Calculations on Be on C's site in 3C-SiC (F-43m) (charge +4, Be relaxed off the site, like an interstitial beside a vacancy) with PBEsol (remark: from a small supercell, whose images affect the defect strongly) yield a d(Be–Si) for the 7th closest Si atom among the neighbours of Be and of its initial site of 4.02 Å and a Be–Si stretching force constant for the 7th nearest Si among the neighbors of Be and of its initial site of 1.0 eV/Å².